α-cristobalite SiO₂(101) with a single-silanol density of 4.9 nm⁻², gain peak (mostly the umbrella of CH3 bonded to C; the lower in wavenumber of 2 such) in the infrared difference spectrum (after less before, reacting groups only, field normal to the surface, 20 cm-1 line width) of the step O-HfCl3* + tBuOH → O-HfCl2(OtBu)* + HCl (earlier: HfCl4 binds at O-H and loses Cl as HCl), slab model with a cell area of 1.6 nm²
functional: r2SCAN+rVV10
remark: such values missed their lab check in r2SCAN+rVV10; the product may have lower forms
harmonic vibrational frequency: 1382 cm-1